BaCu2O2 (space group I41/amd); r2SCAN (remark: without LO-TO splitting); highest zone-center phonon frequency: 612 cm⁻¹
Al₈CaMn₄ (space group No. 139); r2SCAN (remark: without LO-TO splitting); highest zone-center phonon frequency: 373 cm⁻¹
FNdTe (space group No. 129); r2SCAN (remark: without LO-TO splitting); highest zone-center phonon frequency: 274 cm⁻¹
SrHfTeO6 (space group P-31c); r2SCAN (remark: without LO-TO splitting); highest zone-center phonon frequency: 691 cm⁻¹
K₂O₆S₃ (space group No. 62); r2SCAN (remark: without LO-TO splitting); highest zone-center phonon frequency: 1257 cm⁻¹
H₂O₅V₂ (space group No. 12); r2SCAN+U+rVV10 (remark: without LO-TO splitting); highest zone-center phonon frequency: 2922 cm⁻¹
O₆SnTa₂ (space group No. 15); r2SCAN (remark: without LO-TO splitting); highest zone-center phonon frequency: 918 cm⁻¹
AgIO₄ (space group No. 88); r2SCAN (remark: without LO-TO splitting); highest zone-center phonon frequency: 796 cm⁻¹
CdHgMg₂S₄ (space group No. 121); r2SCAN (remark: without LO-TO splitting); highest zone-center phonon frequency: 343 cm⁻¹
AsO₄Rb₃ (space group No. 62); r2SCAN (remark: without LO-TO splitting); highest zone-center phonon frequency: 819 cm⁻¹
Ag₂GeTe₄Zn (space group No. 82); r2SCAN+rVV10 (remark: without LO-TO splitting); highest zone-center phonon frequency: 218 cm⁻¹
Hf2TiS6 (space group C2/m); r2SCAN+rVV10 (remark: without LO-TO splitting); highest zone-center phonon frequency: 347 cm⁻¹
maricite-type FeNaO₄P; r2SCAN+U (remark: has imaginary modes; without LO-TO splitting); highest zone-center phonon frequency: 1089 cm⁻¹
Cl₆InNaPa (space group No. 163); r2SCAN+rVV10 (remark: has imaginary modes; without LO-TO splitting); highest zone-center phonon frequency: 295 cm⁻¹
As₂Ba₃P (space group No. 189); r2SCAN+rVV10 (remark: without LO-TO splitting); highest zone-center phonon frequency: 416 cm⁻¹
As₂O₉V₃ (space group No. 100); r2SCAN+U+rVV10 (remark: without LO-TO splitting); highest zone-center phonon frequency: 931 cm⁻¹